Compound, Space group, System, Theory, Remark, Electron effective mass [electron masses]
BaPbZr2O6, Amm2, under an applied pressure of 6 GPa, SCAN, doubtful, 0.96